crystal; system; theory; remark; log10 of the net rate per site in s⁻¹, ignoring competing reactions (150 °C); log10 of the net rate per site in s⁻¹, ignoring competing reactions (250 °C); log10 of the net rate per site in s⁻¹, ignoring competing reactions (350 °C)
amorphous HfO₂ with 6.7 OH/nm²; "reaction O-H* + Y(MeCp)3 → O-Y(MeCp)2* + MeCpH (Y(MeCp)3 = tris(methylcyclopentadienyl)yttrium) at a full inhibitor layer of butanethiol (bound by BuSH + OH* → C4H9S* + H2O; 3.3 per nm²), in-plane cell area 1.19 nm², pressure of the gas 10 Pa"; transition-state theory on optB88-vdW//r²SCAN+rVV10; "not checked against measurements; a spectator ligand has slipped on or left its metal; a surface atom is drawn up, over an unknown barrier; an unconfirmed saddle; crowded by its periodic images; one patch of a glass that a learned potential made; the separated products may be too high; with estimated vibrations"; -12.1; -10.3; -9.2